Simulation summary

G0W0@ωB97X-D3(BJ)//ωB97X-D3(BJ) run on gaseous InOBr, name: bromooxoindium (remark: not checked against measurements) finished: EB of occupied level 8 (numbered from the HOMO, degenerate levels grouped) = 28.1 eV
G0W0@ωB97X-D3(BJ)//ωB97X-D3(BJ) run on gaseous InCl3(OH2), name: aquatrichloroindium (remark: not checked against measurements) finished: EB of occupied level 8 (numbered from the HOMO, degenerate levels grouped) = 21.3 eV, EB of occupied level 9 (numbered from the HOMO, degenerate levels grouped) = 24.0 eV, EB of occupied level 10 (numbered from the HOMO, degenerate levels grouped) = 24.7 eV, EB of occupied level 11 (numbered from the HOMO, degenerate levels grouped) = 25.9 eV, EB of occupied level 12 (numbered from the HOMO, degenerate levels grouped) = 26.2 eV, EB of occupied level 13 (numbered from the HOMO, degenerate levels grouped) = 34.9 eV
G0W0@ωB97X-D3(BJ)//ωB97X-D3(BJ) run on gaseous AlMe2(CH2SiMe3), name: dimethyl(trimethylsilylmethyl)aluminium (remark: not checked against measurements) finished: EB of occupied level 8 (numbered from the HOMO, degenerate levels grouped) = 14.1 eV, EB of occupied level 9 (numbered from the HOMO, degenerate levels grouped) = 14.5 eV, EB of occupied level 10 (numbered from the HOMO, degenerate levels grouped) = 14.7 eV, EB of occupied level 11 (numbered from the HOMO, degenerate levels grouped) = 15.5 eV, EB of occupied level 12 (numbered from the HOMO, degenerate levels grouped) = 21.0 eV, EB of occupied level 13 (numbered from the HOMO, degenerate levels grouped) = 21.8 eV
G0W0@ωB97X-D3(BJ)//ωB97X-D3(BJ) run on gaseous MgCp(iPr), name: (cyclopentadienyl)(isopropyl)magnesium (remark: not checked against measurements) finished: EB of occupied level 8 (numbered from the HOMO, degenerate levels grouped) = 13.8 eV, EB of occupied level 9 (numbered from the HOMO, degenerate levels grouped) = 14.0 eV, EB of occupied level 10 (numbered from the HOMO, degenerate levels grouped) = 14.7 eV, EB of occupied level 11 (numbered from the HOMO, degenerate levels grouped) = 17.6 eV, EB of occupied level 12 (numbered from the HOMO, degenerate levels grouped) = 18.0 eV, EB of occupied level 13 (numbered from the HOMO, degenerate levels grouped) = 18.2 eV
G0W0@ωB97X-D3(BJ)//ωB97X-D3(BJ) run on gaseous SnMe(CF3), name: methyl(trifluoromethyl)tin (remark: not checked against measurements) finished: EB of occupied level 8 (numbered from the HOMO, degenerate levels grouped) = 16.2 eV, EB of occupied level 9 (numbered from the HOMO, degenerate levels grouped) = 18.7 eV, EB of occupied level 10 (numbered from the HOMO, degenerate levels grouped) = 19.2 eV, EB of occupied level 11 (numbered from the HOMO, degenerate levels grouped) = 22.5 eV, EB of occupied level 12 (numbered from the HOMO, degenerate levels grouped) = 22.6 eV, EB of occupied level 13 (numbered from the HOMO, degenerate levels grouped) = 37.2 eV
G0W0@ωB97X-D3(BJ)//ωB97X-D3(BJ) run on gaseous GaHEt2, name: diethylhydridogallium (remark: not checked against measurements) finished: EB of occupied level 8 (numbered from the HOMO, degenerate levels grouped) = 20.0 eV, EB of occupied level 9 (numbered from the HOMO, degenerate levels grouped) = 23.8 eV, EB of occupied level 10 (numbered from the HOMO, degenerate levels grouped) = 25.5 eV
G0W0@ωB97X-D3(BJ)//ωB97X-D3(BJ) run on gaseous Al(OH)(Me-amd)2, name: bis(N,N'-dimethylacetamidinato)(hydroxo)aluminium (remark: not checked against measurements) finished: EB of occupied level 8 (numbered from the HOMO, degenerate levels grouped) = 13.5 eV, EB of occupied level 9 (numbered from the HOMO, degenerate levels grouped) = 14.0 eV, EB of occupied level 10 (numbered from the HOMO, degenerate levels grouped) = 14.3 eV, EB of occupied level 11 (numbered from the HOMO, degenerate levels grouped) = 14.6 eV, EB of occupied level 12 (numbered from the HOMO, degenerate levels grouped) = 14.6 eV, EB of occupied level 13 (numbered from the HOMO, degenerate levels grouped) = 14.9 eV
G0W0@ωB97X-D3(BJ)//ωB97X-D3(BJ) run on gaseous Zn(CH2SiMe3)Cl, name: chloro(trimethylsilylmethyl)zinc (remark: not checked against measurements) finished: EB of occupied level 8 (numbered from the HOMO, degenerate levels grouped) = 14.1 eV, EB of occupied level 9 (numbered from the HOMO, degenerate levels grouped) = 14.6 eV, EB of occupied level 10 (numbered from the HOMO, degenerate levels grouped) = 14.6 eV, EB of occupied level 11 (numbered from the HOMO, degenerate levels grouped) = 15.7 eV, EB of occupied level 12 (numbered from the HOMO, degenerate levels grouped) = 17.5 eV, EB of occupied level 13 (numbered from the HOMO, degenerate levels grouped) = 17.6 eV